DFT results

compound; symmetry; case; method; remark; result; lab value
ScAlN₂; P4/mmm; uniaxially strained by +2% along [100], zero transverse strain; PBEsol; without LO-TO splitting; highest zone-center phonon 626 cm⁻¹; -
Pb₃CdSnS₅; I4mm; -; r2SCAN; doubtful: it includes the strain energy of another functional's geometry; formation energy -0.6 eV per atom; -
Nb₄Se₃Te₅; P3m1; -; rev-vdW-DF2; -; volume 25 Å³ per atom; -
InCl; -; 2D sheet, cell parameters taken from InBr; WC; -; electron effective mass 0.36 electron masses; -
Sn₂CGe; Pmn2₁; -; LDA; -; volume 21 Å³ per atom; -
Ru₅Rh; Pmm2; (001) in-plane biaxial strain of +2%, no out-of-plane cell relaxation; PBE; -; "density of states within about 0.4 eV of the Fermi level 0.996 states/eV per atom; energy relative to the unstrained cell 24.36 meV/atom; mean in-plane stress, positive in tension 13.29 GPa"; -
CsO; Immm; -; PBE; -; calculated smallest direct gap 1.722 eV; -
ScGa₃N₄; Pm3̄m; +1.5% (110) biaxial strain; PBEsol; -; "density 6.299 g/cm³; mean distance to the nearest neighbour 2.162 Å; shortest distance from Sc to its first shell of neighbours 2.162 Å; longest distance from Sc to its first shell of neighbours 2.186 Å; strain normal to the (110) plane -0.734 %"; -
ScSbSe₂Te; R3m; -; LDA; -; volume 26 Å³ per atom; -
ZrNb4C2N3; R3m; +0.8% biaxial strain in the (0001) plane; PET-MAD-S 1.6 (machine-learned potential); -; "energy relative to the unstrained cell 1.579 meV/atom; mean in-plane stress, positive in tension 2.951 GPa"; -
A15 Mo3Ge; Pm-3n; -; PBEsol; -; "density 10.10 g/cm³; mean distance to the nearest neighbour 2.528 Å; lattice constant a 4.912 Å; mean distance from the Mo site to its 14 nearest neighbours 2.854 Å"; density = 9.7 g/cm³ (cubic), a = 4.933 Å (A15)
W₂Mo₂Ru₃Rh; Pm; -; PET-OMat-S (machine-learned potential); -; volume 15 Å³ per atom; -
Al5GaSb6; P31m; -; PBE; -; formation energy -0.2 eV per atom; -
CSi₃; P3m1; -; LAK; -; density of states within about 0.2 eV of the Fermi level 0.084 states/eV per atom; -
WMo₇N₈; Cm; +3% (010) biaxial strain; r2SCAN; doubtful; energy relative to the unstrained cell 41.04 meV/atom; -
Ti₃C₂Ge; P6₃/mmc; -1% uniaxial deformation along [11̄00]; r2SCAN; -; density of states within about 0.4 eV of the Fermi level 0.297 states/eV per atom; -